{"compound": "gaseous FeBr2", "system": "name: iron dibromide", "method": "ωB97X-D3(BJ)", "Fe–Br distance (center to ligand) [Å]": 2.279, "bond angle ∠(Br–Fe–Br) [°]": 180}